Calculated properties

Formula; Case; Method; Remark; Result
amorphous SiO2 with 4.1 OH per nm²; "reaction O-H* + HfCp(OMe)3 → O-Hf(C5H5)(OMe)2* + MeOH (HfCp(OMe)3 = (cyclopentadienyl)trimethoxohafnium) at a full inhibitor layer of acetic acid (bound by AcOH + OH* → C2H3O2* + H2O; 3.4 per nm²), 1.45 nm² cell, gas at 10 Pa"; transition-state theory on HSE06-D3(BJ)//r2SCAN+rVV10; "not checked against measurements; one patch of a glass that a learned potential made; the slab has a lower form; with estimated vibrations"; "activation energy for reaction out of the adsorbed state from the Arrhenius equation at 250 °C 0.59 eV; decadic logarithm of the rate coefficient in s⁻¹ for reaction out of the adsorbed state at 250 °C 7.5; log10 of the rate constant of the reverse reaction in s⁻¹ at 250 °C 10.3; decadic logarithm of the reaction probability per incident molecule at 250 °C -9.1"
a-Si3N4 with 4.3 NH2/nm² and 4.3 NH/nm²; "reaction Mo(CO)6 → Mo(CO)5* + CO at a full inhibitor layer of trichloro(propyl)silane (bound by Si(nPr)Cl3 + H* → SiC3H7Cl2* + HCl; 2.6 per nm²), 1.16 nm² periodic slab, gas held at 10 Pa"; transition-state theory on ωB97M-V//r2SCAN+rVV10; "not checked against measurements; its edge-sharing tetrahedra may be unusually reactive; one patch of a glass that a learned potential made; the slab has a lower form; with estimated vibrations"; "activation energy for reaction out of the adsorbed state from the Arrhenius equation at 250 °C 2.34 eV; decadic logarithm of the rate coefficient in s⁻¹ for reaction out of the adsorbed state at 250 °C -10.3; log10 of the rate constant of the reverse reaction in s⁻¹ at 250 °C 4.0; decadic logarithm of the reaction probability per incident molecule at 250 °C -21.2"
amorphous HfO2 with 6.7 OH per nm²; reaction O-H* + HfCpCl3 → O-HfCl3* + CpH (HfCpCl3 = trichloro(cyclopentadienyl)hafnium), 1.19 nm² cell, gas at 10 Pa; transition-state theory on optB88-vdW//r2SCAN+rVV10; "r2SCAN+rVV10 missed its lab check on sticking probabilities; one patch of a glass that a learned potential made"; "activation energy for reaction out of the adsorbed state from the Arrhenius equation at 250 °C 0.88 eV; decadic logarithm of the rate coefficient in s⁻¹ for reaction out of the adsorbed state at 250 °C 5.0; log10 of the rate constant of the reverse reaction in s⁻¹ at 250 °C 8.2; decadic logarithm of the reaction probability per incident molecule at 250 °C 0.0"
clean Ru(0001); "reaction Hf(OtBu)4 → C16H35HfO4* + H* (by C-H scission; Hf(OtBu)4 = tetrakis(tert-butoxo)hafnium) at a full inhibitor layer of trimethoxy(propyl)silane (bound by Si(nPr)(OMe)3 → SiC6H15O3* + ½ H2; 1.9 per nm²), less one molecule per cell,, 1.57 nm² periodic slab, gas held at 10 Pa"; transition-state theory on optB88-vdW//r2SCAN+rVV10; "not checked against measurements; with estimated vibrations"; "activation energy for reaction out of the adsorbed state from the Arrhenius equation at 250 °C 0.59 eV; decadic logarithm of the rate coefficient in s⁻¹ for reaction out of the adsorbed state at 250 °C 5.6; log10 of the rate constant of the reverse reaction in s⁻¹ at 250 °C 5.9; decadic logarithm of the reaction probability per incident molecule at 250 °C -1.5"
AlN(0001), with NH2 on three in four of the top Al atoms and NH3 on the rest; reaction N-H* + MoCp2H2 → N-MoH2(C5H5)* + CpH (MoCp2H2 = bis(cyclopentadienyl)dihydridomolybdenum), 1.00 nm² cell, gas at 10 Pa; transition-state theory on optB88-vdW//r2SCAN+rVV10; "r2SCAN+rVV10 missed its lab check on sticking probabilities; the polar slab has an unscreened field"; "activation energy for reaction out of the adsorbed state from the Arrhenius equation at 250 °C 3.01 eV; decadic logarithm of the rate coefficient in s⁻¹ for reaction out of the adsorbed state at 250 °C -16.5; decadic logarithm of the reaction probability per incident molecule at 250 °C -26.8"
amorphous Al2O3 with 7.2 OH per nm²; "reaction [C2H3O2]* + Mo(C6H6)2 → [C2H3O2]Mo(C6H6)* + C6H6 at a full inhibitor layer of acetic acid (bound by AcOH + OH* → C2H3O2* + H2O; 5.4 per nm²), less one molecule per cell,, 1.11 nm² cell, gas at 10 Pa"; transition-state theory on optB88-vdW//r2SCAN+rVV10; "not checked against measurements; a lower path may exist; from a constrained structure, not a true saddle; one patch of a glass that a learned potential made; the constraint may raise the top; the reference layer relaxed to a lower form; the slab has a lower form; the true top may be higher; with estimated vibrations"; "activation energy for reaction out of the adsorbed state from the Arrhenius equation at 250 °C 2.33 eV; decadic logarithm of the rate coefficient in s⁻¹ for reaction out of the adsorbed state at 250 °C -10.8"
Cu2O(100) with 5.6 bridging OH per nm² (a model of copper's native oxide), carrying the product of O-H* + MoCl5 → O-MoCl4* + HCl; reaction MoCl4* + H2 → MoHCl3* + HCl, 1.43 nm² cell, gas at 10 Pa; transition-state theory on r2SCAN+rVV10; "not checked against measurements; a lower path may exist"; "activation energy for reaction out of the adsorbed state from the Arrhenius equation at 250 °C 1.13 eV; log10 of the frequency factor for reaction of the adsorbed molecule in s⁻¹ at 250 °C 11.5; decadic logarithm of the rate coefficient in s⁻¹ for reaction out of the adsorbed state at 250 °C 0.7; log10 of the rate constant of the reverse reaction in s⁻¹ at 250 °C 11.8; decadic logarithm of the reaction probability per incident molecule at 250 °C -13.5"
clean Cu(111); "reaction RuO4 → RuO4* (between the inhibitors) at a full inhibitor layer of 1,2,4-triazole (bound by triazole → C2H2N3* + ½ H2; 5.4 per nm²), 1.48 nm² periodic slab, gas held at 10 Pa"; transition-state theory on optB88-vdW//r2SCAN+rVV10; "not checked against measurements; from a constrained structure, not a true saddle; the inhibitors move aside, over an unknown barrier; the top may be a constrained point on the way into the layer; with estimated vibrations"; "activation energy for reaction out of the adsorbed state from the Arrhenius equation at 250 °C 0.42 eV; decadic logarithm of the rate coefficient in s⁻¹ for reaction out of the adsorbed state at 250 °C 8.0; decadic logarithm of the reaction probability per incident molecule at 250 °C -3.9"